Calculated properties

1. V3AuO6 (P2/m): r2SCAN+U (remark: the magnetic order is undecided) highest magnetic moment on any atom 1.45 μ_B, magnetic polarization J 0.00 T, energy of the lowest non-ferromagnetic order relative to the ferromagnetic state -1 meV per magnetic atom
2. VS3 (P21/m): r2SCAN+rVV10 highest magnetic moment on any atom 1.07 μ_B, magnetic polarization J 0.00 T, energy of the lowest non-ferromagnetic order relative to the ferromagnetic state -36 meV per magnetic atom